First-principles data

When a surface Hf atom (bonded to 3 O and 3 F, and to N of the adsorbate; 2.7 Å below the adsorbate-free surface's top heavy atom) beside intact adsorbed HNMe2 on am-HfO2 with a surface F concentration of 6.7 at./nm² (at a coverage of 0.84/nm²) is calculated with r2SCAN+rVV10 (remark: one small patch, and a learned potential made the glass; the surface is metastable, as it has a lower form; a bond of the surface opens), the shortest Hf–O bond length is 1.98 Å, the d_max(Hf–O) is 2.05 Å, the shortest Hf–F bond length is 2.20 Å, the d_max(Hf–F) is 2.26 Å and the substrate–adsorbate bond distance d(Hf–N) is 2.36 Å.